W2MoS3Se3 (Cm), 2D sheet, 1-layer-thick film; PBE+D3(BJ); cleaving energy 0.55 J/m^2
Sc2PBr3 (P4/mmm), Br_i^0, 24-atom host supercell, chemical potentials taken from the elemental phases; MACE-MPA-0 (machine-learned potential); formation energy E_f 0.12 eV
CuPt-ordered InAlP2 (R3m), (11-20) surface, 12.1 Å film; PBE; ionization energy 5.45 eV
Li2ZnCl4 (I4_1/amd), Te_Cl, substituted fraction x = 1/16; PBEsol; length of lattice vector a 7.272 Å; lattice parameter c 10.48 Å; mean dopant–neighbour distance over the 4 closest atoms 2.734 Å; lattice volume change on a per-atom basis 3.373 %